{"compound": "InGaZnO4", "space_group": "P2/m", "system": "vacancy of Zn, with its cations ordered, net spin 1 μB at charge -1 and 0 μB at charge -2", "method": "HSE06 hybrid DFT", "remark": "one charge is never the lowest (negative U); such values missed their lab check", "structural relaxation energy of the q = -1 state from the atomic positions of the q = -2 state [eV]": 0.76, "Huang–Rhys factor in charge state -1, starting from the geometry of charge state -2": 21, "effective phonon energy at charge -1, -1/-2 configuration coordinate [meV]": 29, "structural relaxation energy of the q = -2 state from the atomic positions of the q = -1 state [eV]": 1.10, "Huang–Rhys factor in charge state -2, starting from the geometry of charge state -1": 28, "effective phonon energy at charge -2, -1/-2 configuration coordinate [meV]": 34}
{"compound": "bare Mo(110)", "system": "Cl atom (in Cl3Si; bonded to Si, and to Mo of the surface) of the adsorbed product of the step SiCl4 → SiCl3* + Cl*, coverage 0.89 per nm²", "method": "PBEsol ΔSCF on r2SCAN+rVV10 geometries", "remark": "not checked against measurements; the product may have lower forms", "Cl 2p3/2 binding energy shift relative to Cl bonded to Si in gas-phase SiCl₄ (work function of the adsorbate-free surface added) [eV]": -2.61}
{"compound": "cubic calcium fluoride", "system": "Cl on the F site", "method": "r2SCAN with HSE06 band edges", "remark": "the carriers may be the host's own; a charge may not be stable; such peaks were too low in GaN", "photoluminescence peak energy for radiative recombination of a conduction-band electron with the defect in charge state +1 [eV]": 5.78}
{"compound": "tetragonal perovskite PTO", "system": "Ru interstitial", "method": "HSE06 hybrid DFT", "remark": "a lower state may be missing; less sure for a partly filled d or f shell; the host's gap is unsure; this method missed its lab check", "(0/1+) level relative to the valence band maximum [eV]": 1.74, "(0/1+) level's depth below the conduction band minimum [eV]": 1.40}
{"compound": "gas-phase EI fragmentation pathway YOCl + e⁻ → YO + Cl⁺ + 2e⁻", "method": "ωB97M-V//ωB97X-D3(BJ)", "remark": "not checked against measurements", "thermochemical threshold Eth(0 K) [eV]": 17.77}
{"compound": "hydroxylated ZrO₂(-111) in the monoclinic phase, with 4.5 bridging OH/nm²", "system": "reaction [C4H10O3P]H* + Ru(EtCp)2 → [C4H10O3P]Ru(EtCp)* + EtCpH (Ru(EtCp)2 = bis(ethylcyclopentadienyl)ruthenium) at a full inhibitor layer of butylphosphonic acid (bound by BuPO3H2 + OH* → PC4H10O3* + H2O; 4.5 per nm²), less one molecule per cell,, 1.33 nm² cell, gas at 10 Pa", "method": "transition-state theory on optB88-vdW//r2SCAN+rVV10", "remark": "not checked against measurements; from a constrained structure, not a true saddle; the reference layer relaxed to a lower form; with estimated vibrations", "Arrhenius activation energy for reaction from the adsorbed state (250 °C) [eV]": 2.78, "decadic logarithm of the rate coefficient in s⁻¹ for reaction out of the adsorbed state at 250 °C": -14.3, "log kb (base 10, backward reaction, s⁻¹) at 250 °C": 2.5, "log10 of the reaction probability per surface collision at 250 °C": -21.1}
{"compound": "aluminum nitride", "system": "complex formed by the Al vacancy and Y on the Al site, net spin 3 μB at charge 0 and 2 μB at charge -1", "method": "HISS", "remark": "the spin is unsure; such values missed their lab check", "vertical PL energy, conduction band electron captured by the defect at q = 0 [eV]": 3.68, "vertical photoionization energy for electron emission from charge state -1 [eV]": 5.11, "vertical luminescence energy for valence-band hole capture, initial defect charge -1 [eV]": 1.51, "vertical optical ionization energy, hole to the valence band, initial charge state 0 [eV]": 2.93}
{"compound": "clean α-Al₂O₃(0001)", "system": "Zr atom (bonded to 3 N and C, and to 3 O of the surface) of intact adsorbed ZrCp(NMe2)3, coverage 0.73 per nm²", "method": "r2SCAN on r2SCAN+rVV10 geometries", "remark": "partly dissociated, with a bond stretched by over 18%; at best metastable, as a reacted form is lower", "ground-state Bader charge of Zr [e]": 2.43, "net Bader charge of the core-ionized zirconium atom, core-hole charge included [e]": 2.29, "number of electrons gained by the adsorbate on core-hole formation from Bader analysis, which overestimates the charge transfer": 0.31}
{"compound": "zinc-blende GeSi", "space_group": "F-43m", "system": "Sc on Ge's site", "method": "r2SCAN with HSE06 band edges", "remark": "less sure for a partly filled d or f shell; this method missed its lab check", "(1−/0) level relative to the valence band maximum [eV]": 0.50, "(1−/0) level's depth below the conduction band minimum [eV]": 0.60}
{"compound": "CHCHC* → CHC* + CH* on Si-terminated NiSi₂(111)", "method": "rev-vdW-DF2", "remark": "this method missed its lab check; a much lower path may exist", "energy barrier for the surface reaction from the adsorbed initial state [eV]": 2.62}
{"compound": "gaseous CuF", "system": "name: copper monofluoride", "method": "ωB97M-V//ωB97X-D3(BJ)", "remark": "the double hybrid and the other functionals disagree; may be wrong, to judge by measurements", "ionization energy without geometry relaxation [eV]": 10.45}
{"compound": "free-standing rock-salt (Fm-3m) MgO(100) slab with 8 cation layers", "system": "2×2 cell, with 5 H2O taken up on each face per 35 Å² cell", "method": "r2SCAN+rVV10", "remark": "not checked against measurements; some molecules are loosely bound and turn easily; sensitive to the arrangement of H; the k-mesh can miss a band edge", "ionisation energy I (mean of top and bottom faces) [eV]": 4.58, "mean electron affinity of the two faces [eV]": 0.63, "computed electronic band gap (counting any surface states) [eV]": 3.95}
{"compound": "Pca2₁ HfO₂ with Lu on 6.25% and Ta on 6.25% of the cation sites", "system": "stress-free, one quasi-random Hf28Lu2Ta2O64 cell, single domain, axis 1 the long one and 3 along the polarization as counted from fluorite", "method": "DFT-LDA", "remark": "not checked against measurements", "piezoelectric tensor component d33 [pm/V]": -2.5, "piezoelectric tensor component d31 [pm/V]": -1.6, "piezoelectric tensor component d32 [pm/V]": -1.7, "piezoelectric tensor component d15 [pm/V]": -1.6, "piezoelectric tensor component d24 [pm/V]": 7.7, "substrate-clamped piezoelectric response d33,f along c [pm/V]": -3.67}
{"compound": "HCO* -> CH* + O* on RhSi(011) with the MnP structure, Si-terminated, in the b < a < c setting", "method": "RPBE//rev-vdW-DF2", "remark": "not checked against measurements", "reaction energy relative to isolated adsorbed species, without coadsorbate interactions [eV]": 0.70}
{"compound": "bare (001) surface of C54-TiSi₂", "system": "Al atom (bonded to 3 C, and to Si and Ti of the surface) of intact adsorbed AlEt3, coverage 0.64 per nm²", "method": "r2SCAN+rVV10", "remark": "the thin slab distorts; the surface is metastable, as it has a lower form", "length of the shortest aluminum–carbon bond [Å]": 2.00, "maximum Al–C bond length [Å]": 2.08, "distance from adsorbate Al to the bonded surface Si atom [Å]": 2.54, "distance from adsorbate Al to the bonded surface Ti atom [Å]": 2.97, "vertical position with respect to the top non-H surface atom prior to adsorption [Å]": 2.4}
{"compound": "C₂H₆* dissociation to C₂H₅* + H* on the CoSi₂(110) surface exposing both Co and Si", "method": "harmonic transition-state theory on rev-vdW-DF2", "remark": "this method missed its lab check on barriers", "log10 kf(200 °C) in s⁻¹": 2.5, "log10 kf(300 °C) in s⁻¹": 4.1, "log10 kf(400 °C) in s⁻¹": 5.2, "log10 of the site-normalized backward rate constant in s⁻¹ at unit coverages, 300 °C": 5.8, "log10 of the reactive sticking coefficient at 300 °C": -7.9}
{"compound": "(La,Sc):HfO₂, tetragonal P42/nmc, 3.12% La plus 3.12% Sc cation-site substitution with compensating vacancies on 1.56% of O sites", "system": "stress-free, one quasi-random Hf30LaScO63 cell", "method": "r2SCAN+rVV10", "remark": "this method missed its lab check; the tetragonal cell is distorted, and is tetragonal only on average", "relative energy with respect to the ferroelectric Pca2_1 phase [meV per formula unit]": 33.0}
{"compound": "amorphous HfO₂ surface bearing 6.7 OH groups per nm²", "system": "HfCl4 adsorbed on a full inhibitor layer of acetylacetone (enol) (bound by Hacac + OH* → C5H7O2* + H2O; 3.3 per nm²), 1.19 nm² cell, gas at 10 Pa", "method": "transition-state theory on ωB97M-V//r2SCAN+rVV10", "remark": "not checked against measurements; one patch of a glass that a learned potential made; the adsorbed precursor has a lower state, perhaps behind a barrier; with estimated vibrations", "log10 θeq of the intact molecule at 250 °C, neglecting reactions": -8.3}
{"compound": "(2×1)-reconstructed Si(001) with all other surface sites left bare", "system": "band of the Si-H stretch of SiH bonded to Ge and two Si (one mode per cell) at the reacting site after the step SiH2* → SiH* + H* (bridging neighbouring atoms of two dimers in one row (Si and Ge)), 2.4 nm² cell", "method": "DFT (PBEsol)", "remark": "not checked against measurements; the product may have lower forms; rough, from few k-points", "IIR per cell (in-plane, x + y) [km/mol]": 270}
{"compound": "the gas-phase dissociative ionization e⁻ + HfCl4 → HfCl3⁺ + Cl + 2 e⁻", "method": "PBE0-D3(BJ)//ωB97X-D3(BJ)", "remark": "not checked against measurements", "thermochemical threshold Eth(0 K) [eV]": 12.93}
{"compound": "cubic boron arsenide", "system": "C interstitial", "method": "r2SCAN with HSE06 band edges", "remark": "a lower state may be missing", "(0/1+) level relative to the valence band maximum [eV]": 0.77, "(0/1+) level's depth below the conduction band minimum [eV]": 1.06, "(1−/0) level relative to the valence band maximum [eV]": 1.08, "(1−/0) level's depth below the conduction band minimum [eV]": 0.75}
{"compound": "reaction NbCl₅(g) + 13/4 SiH₄(g) → NbSi₂(s) + 5/4 SiCl₄(g) + 13/2 H₂(g), per NbCl₅ consumed", "method": "r2SCAN+rVV10//rev-vdW-DF2", "remark": "this method missed its lab check, putting depositions too far uphill", "ΔE_elec of reaction [eV]": -2.46, "reaction Gibbs energy at 200 °C with all gaseous species at partial pressures of 1 bar [eV]": -4.18, "reaction Gibbs energy at 300 °C with all gaseous species at partial pressures of 1 bar [eV]": -4.50, "reaction Gibbs energy at 400 °C with all gaseous species at partial pressures of 1 bar [eV]": -4.83}
{"compound": "an adlayer of acac on Al/Ni-terminated NiAl(110)", "system": "1.64 nm² cell, acac: acetylacetonate", "method": "RPBE//rev-vdW-DF2", "remark": "not checked against measurements", "mean formation energy per adsorbate at 4.3 per nm², referenced to CH₄(g), H₂O(g) and H₂(g) [eV]": 6.99}
{"compound": "gaseous PH2(OMe)", "method": "PBE0-D3(BJ)", "molecular dipole [D]": 1.84, "energy of the highest-lying occupied molecular orbital [eV]": -7.52, "computed HOMO-LUMO separation [eV]": 7.14, "E_ZPE [kJ mol⁻¹]": 157.4, "absolute entropy at 298 K (standard state) [J/(mol K)]": 283, "calculated harmonic wavenumber of the strongest IR absorption band [cm^-1]": 2310}
{"compound": "SiC (polytype 3C, space group F-43m, dopant Te, Si-site dopant occupancy 6.25%, concentration 3.0×10²¹ cm⁻³)", "system": "periodic array of neutral dopants, at the undoped r2SCAN lattice, no spin-orbit coupling", "method": "LAK on r2SCAN geometries", "remark": "not checked against measurements", "εF − εc for rigid undoped-host bands at matched electron concentration [eV]": 1.380, "DOS(EF) of the pristine host under equivalent rigid-band electron doping [per eV per cm³]": 8.2e+21}
{"compound": "bare Cu(110) slab", "system": "full inhibitor layer of aniline (bound by aniline → C6H6N* + ½ H2), 1.08 nm² cell, 3.7 molecules per nm²", "method": "r2SCAN+rVV10", "remark": "this method missed its lab check on layers' densities and losses", "average ΔE of reaction per molecule [eV]": -1.19, "reaction energy for re-adsorption of the most weakly bound molecule [eV]": -1.17}
{"compound": "orthorhombic Pt₂MoSi₃", "space_group": "Pmc2₁", "system": "r2SCAN structure, axes a < c < b", "method": "r2SCAN meta-GGA", "ballistic-limit conductance per cross-sectional area, current crossing the (111) plane [×10¹⁵ S/m²]": 0.342}
{"compound": "D022-TiGa3", "space_group": "I4/mmm", "method": "r2SCAN meta-GGA", "remark": "not checked against measurements", "dimensionless electron–phonon coupling λel-ph": 0.232, "transport e-ph coupling strength in the a direction, λtr,a": 0.258, "λtr along the c axis": 0.230, "logarithmically averaged phonon energy ħω_log [meV]": 18.8}
{"compound": "antipolar orthorhombic (Pbca) Hf0.5Zr0.5O2 with Dy on 18.8% of the cation sites and compensating vacancies on 4.69% of the O sites", "system": "stress-free, one quasi-random Hf13Zr13Dy6O61 cell", "method": "DFT (PBEsol)", "remark": "not checked against measurements; the antipolar phase is strongly distorted; a more distorted form of the stress-free antipolar phase is lower; 4f levels left out", "computed electronic band gap (counting any defect levels) [eV]": 3.74}
{"compound": "a-InGaZnO (In:Ga:Zn = 5:1:3)", "system": "In atom (bonded to 6 O; 3.67 Å from the defect) at an O vacancy holding two H (charge 0; as two H on metals; the missing O was bonded to 3 In and 1 Zn; nearest metals In at 2.0 Å, In at 2.5 Å, Zn at 2.5 Å, In at 2.7 Å and In at 2.8 Å)", "method": "r2SCAN meta-GGA", "remark": "such values missed their lab check, which had only other elements; a learned potential made the glass; includes a lasting rearrangement of the glass", "¹¹⁵In NQCC (C_Q) [MHz]": -106, "quadrupolar asymmetry parameter ηQ": 0.77}
{"compound": "SiH₂Cl₂ on the Co/Si-terminated (100) surface of CoSi at an initial Cl coverage of 8.5 atoms nm⁻²", "system": "1.17 nm² cell", "method": "RPBE//rev-vdW-DF2", "remark": "a rough estimate, and no saddle", "energy required to push the molecule through the adsorbed layer, relative to the gas [eV]": 2.46}
{"compound": "Al(CH3)2Cl/IrO₂(110) (clean surface)", "system": "coverage 0.83 per nm², intact", "method": "rev-vdW-DF2", "remark": "the same calculation in r2SCAN+rVV10 missed its lab check; the thin slab distorts; counts from the monomer, though the vapour can be largely dimers; at best metastable, as a reacted form is lower in r2SCAN+rVV10", "E_ads (negative for stable adsorption) [eV]": -3.09}